DFT results

Within PBEsol+DMFT at 600 K with a fixed double counting, NiScGa$_{2}$S$_{5}$ (space group R3m) is found to have a magnetic-ion contribution to the states at the poorer edge of the DMFT gap (0 if there is no gap or a wide band sets it) of 0.00 %.